Calculations on an isolated (0001)-oriented La2O3 film with 6 cation layers, taken from the hexagonal P-3m1 structure (Lu-doped, 1 Lu for La per 53 Å² cell, dopants in the second cation plane, bare, 2 × 2 lateral supercell, indexing cell 3.9 × 3.9 × 6.1 Å) with r2SCAN on r2SCAN+rVV10 geometries (remark: not checked against measurements) yield a solution energy (taking up bixbyite Lu2O3 and giving off hexagonal La2O3) of 0.583 eV per Lu and a doping-induced change in the vacuum level difference (dopant-side surface minus opposite surface) of 0.06 eV.